At the DD-r2SCAN level, C_Si-Cl_C in 4H-SiC (most stable configuration of each charge state) (remark: not checked against measurements) shows a relaxation volume in charge state +3 with the Fermi level at the valence band maximum of 1.8 Å³, a relaxation volume ΔV_rel of the +3 charge state, Fermi energy at the conduction band edge of 3.3 Å³, a formation energy shift per percent of tensile biaxial (001) strain, q = +3, at E_F = E_V of -202 meV/%, a dE_f/dε for uniaxial stress ∥ [100] (ε > 0 in tension, q = +3, E_F = E_VBM, min. over orientations) of -117 meV/% and a strain coefficient of the formation energy (tension positive) for uniaxial loading along [100] with free lateral relaxation, most positive over orientations, charge +3, Fermi level at E_V of -8 meV/%.
At the ωB97X-D3(BJ) level, the reactant-side minimum of the gas-phase protolysis Cu(acetylacetonate)2 + HN(CH3)2 → Cu(N(CH3)2)(acetylacetonate) + acetylacetone (doublet; Hacac: acetylacetone (enol), acac: acetylacetonate) shows a S − S(separated reactants) at 298 K and 1 bar of -161.7 J/(mol K), a net Hirshfeld charge on the first reactant moiety of -0.09 e and a N_α − N_β on the first reactant fragment of 1.00.
At the r²SCAN level, vanadium diffusing interstitially in TaC [Fm-3m] shows a QTAIM charge of V in the ground-state configuration of 1.04 e, a V magnetic moment in the lowest-energy configuration of 0 μ_B, a defect relaxation volume in the ground state of 20.4 Å³, a closest V-C contact in the lowest-energy structure of 1.93 angstrom and a closest V-Ta contact in the lowest-energy structure of 2.35 angstrom.
At the r²SCAN level, C_Al-Y_Al in corundum (Al2O3) (q = +1) (remark: such values missed their lab check, which had only other elements) shows a defect-induced change in the 2p binding energy of one aluminum atom 3.0 Å from the center of the defect (initial-state model, relative to the perfect crystal) of 0.80 eV, a defect-induced change in the 2p binding energy of one aluminum atom 4.2 Å from the center of the defect (initial-state model, relative to the perfect crystal) of 0.63 eV and a defect-induced change in the 2p binding energy of one aluminum atom 4.4 Å from the center of the defect (initial-state model, relative to the perfect crystal) of 0.68 eV.